Calculated properties

With anisotropic Eliashberg theory in PBEsol, we obtain for HfRhSi [Pnma] a Tc (aniso. Eliashberg) of 2.8 K.
With anisotropic Eliashberg theory in PBEsol, we obtain for Li2BeGe [P63/mmc] a Tc (aniso. Eliashberg) of 0.0 K.